With r2SCAN, we obtain for the V_Ge–Ga_Ge pair in diamond-cubic Ge (experimental lattice constants, q = -3) a Q_Ge (Bader, single atom at r = 2.6 Å from the defect centre) of 0.03 e, a mean Bader charge on 2 Ge atoms at 2.7 Å from the defect centre of 0.04 e, a mean Bader charge on 3 Ge atoms at 3.0 Å from the defect centre of -0.12 e, a mean Bader charge on 3 Ge atoms at 4.1 Å from the defect centre of -0.03 e, a mean Bader charge on 2 Ge atoms at 4.2 Å from the defect centre of -0.04 e and a mean Bader charge on 3 Ge atoms at 4.9 Å from the defect centre of -0.02 e.